First-principles data

We ran r²SCAN on AcRu2P2 (I4/mmm) and found that its density is 8.67 g/cm³, its energy relative to competing phases is -131 meV per atom, its E_coh per atom is 5.70 eV atom⁻¹ and its N(EF) is 0.57 per eV per atom. We ran r²SCAN+rVV10 on MnN2Th2 (I4/mmm) and found that its density is 8.25 g/cm³, its energy relative to competing phases is 322 meV per atom, its E_coh per atom is 6.27 eV atom⁻¹ and its N(EF) is 0.13 per eV per atom. We ran r²SCAN on MoN4Si2 (P63/mmc) and found that its computed band-gap energy is 1.78 eV. Measurements on MoN4Si2 (P-6m2) find a band gap of 1.94 eV (film, 2D layer grown by CVD). We ran r²SCAN+rVV10 on UNbO4(OH)2 (Pc) and found that its maximum local moment m_max is 0.86 μ_B, its magnetisation μ0M is 0.00 T and its magnetic energy difference ΔE = E_other − EFM (lowest-energy other order) is -1 meV per magnetic atom.